Computed values

Compound  Symmetry  Case  Functional  Remark  Result
wurtzite AlN  P63mc  Ge on Al's site next to Li on Al's site, charge +1, spin 1, about C1 symmetry, nucleus: Al with 4 N at 1.86 to 1.90 Å, 4.61 Å from the atom with the most spin  r2SCAN on HSE06 geometries  the ground state is unsure  quadrupole coupling constant C_Q(²⁷Al) -3.82 MHz; N↑ − N↓ in the atom's Voronoi cell -0.003 electrons
sapphire (aluminium oxide)  -  Ta_{Al}, charge -1, spin 3/2, about C3 symmetry, nucleus: Al with 6 O at 1.79 to 2.01 Å, 3.24 Å from the atom with the most spin, mean of 3 alike  HSE06  -  quadrupole coupling constant C_Q(²⁷Al) -5.19 MHz; electric field gradient asymmetry parameter 0.60; N↑ − N↓ in the atom's Voronoi cell 0.008 electrons; integrated s spin density inside the atomic PAW sphere 0.001 electrons; local p-channel spin population (PAW-sphere projection) 0.001 electrons; d contribution to the site's PAW-sphere spin magnetisation 0.002 electrons